Simulation summary

Within DFT (r2SCAN), Ag substituting for Au in AuCu2 (I4/mmm) (20% Ag) is found to have a N(E) within ~0.4 eV of EF of 0.274 states/eV per atom.